{"compound": "hydroxylated (-111) surface of monoclinic HfO2 with terminal and bridging OH coverages of 2.3 and 2.3 nm⁻², respectively", "system": "reaction O-H* + MoO2Cl2 → O-MoO2Cl* + HCl at a full inhibitor layer of (dimethylamino)trimethylsilane (bound by SiMe3(NMe2) + H* → SiC3H9* + C2H7N; 3.1 per nm²), less one molecule per cell,, simulation cell cross-section 1.31 nm²", "method": "r2SCAN+rVV10", "remark": "the reference layer relaxed to a lower form", "reacting H···Cl separation at the transition state [angstrom]": 1.40, "reacting Mo···O separation at the transition state [angstrom]": 2.10, "reacting O···H separation at the transition state [angstrom]": 1.44, "reacting Mo···Cl separation at the transition state [angstrom]": 3.38}